DFT results

Task: estimate the r2SCAN+rVV10 result for a C atom (bonded to 2 H, N and C) of intact adsorbed BuNH2 on Ru(0001) with one fcc-bound H atom per top-layer Ru atom (coverage 0.99 per nm²).
Answer: smallest bonded C–H distance 1.09 Å, largest bonded C–H distance 1.10 Å, C–N bond length 1.48 Å, interatomic distance between bonded C atoms 1.52 Å and vertical distance above the highest heavy atom of the adsorbate-free surface 3.5 Å

Q: What does r2SCAN+rVV10 give for a C atom (in a molecule with no bond to the surface; bonded to 3 H and Hf) of intact adsorbed Hf(MeCp)2Me(OMe) on amorphous SiO2 with 4.1 OH per nm² (coverage 0.69 per nm²) (remark: one small patch, and a learned potential made the glass; the surface is metastable, as it has a lower form)?
A: The smallest bonded C–H distance is 1.09 Å, the largest bonded C–H distance is 1.10 Å, the C–Hf bond length is 2.24 Å and the vertical distance above the highest heavy atom of the adsorbate-free surface is 3.1 Å.

Q: What does r2SCAN+rVV10 give for a C atom (in C2H5; bonded to 3 H and C) of reacted ZnEt2 (split into C2H5Zn (on Mo) and C2H5 (on Mo)) on Mo(110)-(2×1) with 0.5 ML of O in threefold hollow sites (coverage 0.89 per nm²) (remark: other products may be lower)?
A: The smallest bonded C–H distance is 1.09 Å, the largest bonded C–H distance is 1.10 Å, the interatomic distance between bonded C atoms is 1.53 Å and the vertical distance above the highest heavy atom of the adsorbate-free surface is 1.8 Å.